am-InGaZnO4, O vacancy holding one H (charge 0; as H on metal; the missing O was bonded to 1 In, 1 Ga and 2 Zn; nearest metals Zn at 2.0 Å, Zn at 2.0 Å, Ga at 2.5 Å, In at 2.6 Å and Ga at 3.3 Å); HSE06 on r2SCAN geometries (remark: not checked against measurements; a learned potential made the glass; this form is never the stable one in HSE06); standard deviation of the whole ESR pattern from In, Ga and H hyperfine splittings 350.4 mT; standard deviation of the whole ESR pattern from In, Ga and H hyperfine splittings (without the nucleus that adds most) 18.4 mT; participation ratio of the spin (as a share of a cell of about 170 atoms) 0.041